Calculated properties

[PBE] YSc₂In₃N₆ (No. 8) (remark: doubtful: it includes the strain energy of another functional's geometry): energy of formation = -0.73 eV per atom
[r2SCAN] ScYO₃ (No. 148): energy of formation = -3.82 eV per atom
[MACE-MPA-0 (machine-learned potential)] MnCo6Pt (P4/mmm): energy of formation = 0.01 eV per atom
[vdW-DF] Ge2Sb2Se2Te3 (Cm) (remark: doubtful: it includes the strain energy of another functional's geometry): energy of formation = -0.02 eV per atom